Computed values

## HgBeS2 (Cm)
r²SCAN results
remark: signs depend on the cell's orientation
electrooptic constant r$_{42}$: 9.13 pm/V
electrooptic constant r$_{11}$: -6.59 pm/V
electrooptic constant r$_{62}$: 4.48 pm/V
electrooptic constant r$_{31}$: 3.55 pm/V
electrooptic constant r$_{21}$: 3.12 pm/V
electrooptic constant r$_{51}$: -2.84 pm/V

## MgHg$_{2}$CdS$_{4}$ (I-42m)
r²SCAN and r²SCAN+rVV10 results
remark: signs depend on the cell's orientation
electrooptic constant r$_{41}$: -9.29 pm/V
electrooptic constant r$_{63}$: -5.50 pm/V

## K2SmP2S7 (C2, monoclinic)
r²SCAN and r²SCAN+rVV10 results
remark: signs depend on the cell's orientation
electrooptic constant r$_{22}$: -1.17 pm/V
electrooptic constant r$_{61}$: 1.12 pm/V
electrooptic constant r$_{41}$: 0.78 pm/V
electrooptic constant r$_{12}$: 0.63 pm/V
electrooptic constant r$_{52}$: 0.44 pm/V
electrooptic constant r$_{32}$: -0.31 pm/V

## Ga$_{3}$AlSb$_{4}$ (P-43m)
r²SCAN and r²SCAN+rVV10 results
remark: signs depend on the cell's orientation
electrooptic constant r$_{41}$: -4.02 pm/V

## Mg$_{2}$GaVO$_{6}$ (R3)
r²SCAN results
remark: signs depend on the cell's orientation
electrooptic constant r$_{33}$: 25.0 pm/V
electrooptic constant r$_{13}$: 14.4 pm/V
electrooptic constant r$_{51}$: 6.44 pm/V
electrooptic constant r$_{22}$: 1.54 pm/V
electrooptic constant r$_{41}$: -0.10 pm/V
electrooptic constant r$_{11}$: -0.03 pm/V

## CdZnTeSe (R3m)
r²SCAN and r²SCAN+rVV10 results
remark: signs depend on the cell's orientation
electrooptic constant r$_{33}$: 3.86 pm/V
electrooptic constant r$_{22}$: -3.45 pm/V
electrooptic constant r$_{51}$: -2.60 pm/V
electrooptic constant r$_{13}$: -2.51 pm/V

## WMoSeS3 (P-6m2)
r²SCAN and r²SCAN+rVV10 results
remark: signs depend on the cell's orientation
electrooptic constant r$_{22}$: 0.24 pm/V

## InAsS$_{3}$ (Cmc2$_{1}$)
r²SCAN and r²SCAN+rVV10 results
remark: signs depend on the cell's orientation
electrooptic constant r$_{51}$: -27.4 pm/V
electrooptic constant r$_{33}$: 6.72 pm/V
electrooptic constant r$_{13}$: -3.20 pm/V
electrooptic constant r$_{23}$: 1.40 pm/V
electrooptic constant r$_{42}$: 0.98 pm/V

## Li$_{2}$SeO$_{4}$·H$_{2}$O (P2$_{1}$)
r²SCAN results
remark: signs depend on the cell's orientation
electrooptic constant r$_{22}$: -1.08 pm/V
electrooptic constant r$_{32}$: -0.76 pm/V
electrooptic constant r$_{52}$: -0.73 pm/V
electrooptic constant r$_{12}$: 0.34 pm/V
electrooptic constant r$_{41}$: -0.27 pm/V
electrooptic constant r$_{43}$: -0.07 pm/V

## YZrF7 (P21)
r²SCAN results
remark: signs depend on the cell's orientation
electrooptic constant r$_{22}$: 0.60 pm/V
electrooptic constant r$_{12}$: -0.23 pm/V
electrooptic constant r$_{32}$: 0.22 pm/V
electrooptic constant r$_{43}$: 0.10 pm/V
electrooptic constant r$_{52}$: 0.09 pm/V
electrooptic constant r$_{41}$: -0.05 pm/V

## beta-Li$_{2}$BeSiO$_{4}$
r²SCAN results
remark: signs depend on the cell's orientation
electrooptic constant r$_{23}$: 0.10 pm/V
electrooptic constant r$_{13}$: -0.10 pm/V
electrooptic constant r$_{42}$: 0.09 pm/V
electrooptic constant r$_{33}$: -0.02 pm/V

## MgAl$_{2}$Te$_{3}$Se (P1)
r²SCAN and r²SCAN+rVV10 results
remark: signs depend on the cell's orientation
electrooptic constant r$_{41}$: 2.65 pm/V
electrooptic constant r$_{52}$: 2.62 pm/V
electrooptic constant r$_{63}$: 2.39 pm/V
electrooptic constant r$_{23}$: 0.70 pm/V
electrooptic constant r$_{51}$: -0.68 pm/V
electrooptic constant r$_{13}$: -0.61 pm/V